Mg2Ti3O8 (P63mc), (0001) surface
functional: r2SCAN+U
remark: may be polar
surface formation energy: 1.16 J/m^2

tetragonal Pt5ZnP (platinum zinc phosphide) (P4/mmm), (001) surface plane
functional: r2SCAN
surface formation energy: 1.43 J/m^2